According to HSE06 on r²SCAN geometries, an O atom (neighbours Ga at 1.85 Å (which has 3 O), Ga at 1.86 Å (4 O), Zn at 2.08 Å (4 O); 2.98 Å from the defect) at an O vacancy (charge +1; the missing O was bonded to 2 Ga and 2 Zn; nearest metals Ga at 1.9 Å, Zn at 2.4 Å, Zn at 2.4 Å, Ga at 2.7 Å and Ga at 3.5 Å) in amorphous In-Ga-Zn-O (In:Ga:Zn = 1:3:6) (remark: not checked against measurements; a learned potential made the glass; this form is never the stable one in HSE06) has an isotropic ¹⁷O hyperfine coupling of -54.5 MHz, a principal ¹⁷O hyperfine value (smallest in size) of -41.8 MHz, a principal ¹⁷O hyperfine value (middle in size) of -42.8 MHz and a principal ¹⁷O hyperfine value (largest in size) of -79.0 MHz. According to HSE06 on r²SCAN geometries, an O atom (neighbours Ga at 1.85 Å (which has 4 O), Ga at 1.89 Å (4 O), In at 2.03 Å (4 O); 2.65 Å from the defect) at an O vacancy (charge +1; the missing O was bonded to 1 In and 2 Ga; nearest metals Ga at 2.2 Å, In at 2.3 Å, Ga at 2.9 Å, In at 2.9 Å and Zn at 3.6 Å) in glassy InGaZnO4 (remark: not checked against measurements; a learned potential made the glass; this form is never the stable one in HSE06) has an isotropic ¹⁷O hyperfine coupling of -86.0 MHz, a principal ¹⁷O hyperfine value (smallest in size) of -76.0 MHz, a principal ¹⁷O hyperfine value (middle in size) of -76.0 MHz and a principal ¹⁷O hyperfine value (largest in size) of -107 MHz. At the LAK on r²SCAN geometries level, an O atom (neighbours Ga at 1.82 Å (which has 3 O), Ga at 1.88 Å (4 O), Zn at 2.03 Å (3 O); 2.59 Å from the defect) at an O vacancy (charge +1; the missing O was bonded to 2 Ga and 2 Zn; nearest metals Ga at 1.9 Å, Zn at 1.9 Å, Zn at 2.5 Å, Zn at 3.0 Å and Ga at 3.1 Å) in amorphous Ga-Zn oxide (Ga:Zn = 1:1) (remark: not checked against measurements; a learned potential made the glass; this form is never the stable one in HSE06) shows an isotropic ¹⁷O hyperfine coupling of -91.0 MHz, a principal ¹⁷O hyperfine value (smallest in size) of -76.0 MHz, a principal ¹⁷O hyperfine value (middle in size) of -77.0 MHz and a principal ¹⁷O hyperfine value (largest in size) of -120 MHz. According to HSE06 on r²SCAN geometries, an O atom (neighbours Ga at 1.82 Å (which has 3 O), In at 2.11 Å (5 O), Ga at 2.21 Å (5 O); 2.68 Å from the defect) at an O vacancy (charge +1; the missing O was bonded to 4 Ga; nearest metals Ga at 1.9 Å, Ga at 2.1 Å, Ga at 2.4 Å, Ga at 2.4 Å and Ga at 3.2 Å) in amorphous In-Ga oxide (In:Ga = 1:5) (remark: not checked against measurements; a learned potential made the glass; this form is never the stable one in HSE06) has an isotropic ¹⁷O hyperfine coupling of -67.8 MHz, a principal ¹⁷O hyperfine value (smallest in size) of -53.2 MHz, a principal ¹⁷O hyperfine value (middle in size) of -53.8 MHz and a principal ¹⁷O hyperfine value (largest in size) of -96.4 MHz. At the LAK on r²SCAN geometries level, an O atom (neighbours Zn at 1.96 Å (which has 3 O), Zn at 2.00 Å (3 O), Zn at 2.08 Å (4 O), In at 2.46 Å (6 O), In at 2.63 Å (6 O); 2.84 Å from the defect) with the most spin in its sphere at an O vacancy (charge +1; the missing O was bonded to 4 Zn; nearest metals Zn at 1.8 Å, Zn at 1.9 Å, Zn at 2.0 Å, Zn at 2.5 Å and Zn at 3.2 Å) in indium zinc oxide (amorphous, 1 In per 5 Zn) (remark: not checked against measurements; a learned potential made the glass; this form is never the stable one in HSE06) shows an isotropic ¹⁷O hyperfine coupling of -61.5 MHz, a principal ¹⁷O hyperfine value (smallest in size) of -44.8 MHz, a principal ¹⁷O hyperfine value (middle in size) of -45.2 MHz and a principal ¹⁷O hyperfine value (largest in size) of -94.4 MHz. According to DFT (r2SCAN), an O atom (neighbours Ga at 1.86 Å (which has 4 O), Ga at 1.86 Å (3 O), In at 2.18 Å (6 O); 5.42 Å from the defect) at an O vacancy holding one H (charge 0; as H on metal; the missing O was bonded to 2 In and 2 Zn; nearest metals Zn at 1.9 Å, In at 2.1 Å, In at 2.3 Å, Zn at 2.4 Å and Ga at 2.7 Å) in amorphous In-Ga-Zn oxide (In:Ga:Zn = 2:1:2) (remark: not checked against measurements; a learned potential made the glass; it may ionize in a larger cell; this form is never the stable one in HSE06) has an isotropic ¹⁷O hyperfine coupling of -58.9 MHz, a principal ¹⁷O hyperfine value (smallest in size) of -47.5 MHz, a principal ¹⁷O hyperfine value (middle in size) of -47.6 MHz and a principal ¹⁷O hyperfine value (largest in size) of -81.7 MHz. According to LAK on r²SCAN geometries, an O atom (neighbours Ga at 1.80 Å (which has 4 O), Ga at 1.85 Å (4 O); 2.67 Å from the defect) at an O vacancy (charge +1; the missing O was bonded to 3 Ga; nearest metals Ga at 1.5 Å, Ga at 1.8 Å, Ga at 2.3 Å, Ga at 3.2 Å and Ga at 3.3 Å) in glassy Ga2O3 (remark: not checked against measurements; a learned potential made the glass; this form is never the stable one in HSE06) has an isotropic ¹⁷O hyperfine coupling of -42.2 MHz, a principal ¹⁷O hyperfine value (smallest in size) of -20.9 MHz, a principal ¹⁷O hyperfine value (middle in size) of -21.1 MHz and a principal ¹⁷O hyperfine value (largest in size) of -84.5 MHz. At the HSE06 on r²SCAN geometries level, an O atom (neighbours Ga at 1.91 Å (which has 4 O), Zn at 1.99 Å (5 O), Ga at 2.02 Å (5 O), Zn at 2.14 Å (4 O); 2.33 Å from the defect) at an O vacancy holding two H (charge +1; as two H on metals; the missing O was bonded to 3 Ga and 1 Zn; nearest metals Ga at 1.8 Å, Ga at 2.0 Å, Ga at 2.4 Å, Zn at 2.5 Å and Ga at 3.5 Å) in amorphous In-Ga-Zn-O (In:Ga:Zn = 1:4:1) (remark: a learned potential made the glass; the structure isn't a minimum in HSE06; this form is never the stable one in HSE06) shows an isotropic ¹⁷O hyperfine coupling of -51.6 MHz, a principal ¹⁷O hyperfine value (smallest in size) of -31.7 MHz, a principal ¹⁷O hyperfine value (middle in size) of -31.9 MHz and a principal ¹⁷O hyperfine value (largest in size) of -91.1 MHz.